Calculated properties

Compound & Case & Functional & Bond length Si-H [Å] & Bond length Si-Si (to the surface) [Å] & Height above the adsorbate-free surface's top heavy atom [Å] \\
\hline
pristine p(2×2)-reconstructed Si(100) with buckled dimers & Si atom (bonded to 2 H, and to 2 Si of the surface) of intact adsorbed SiH2, coverage 0.85 per nm² & r2SCAN+rVV10 & 1.48 & 2.32 & 1.6 \\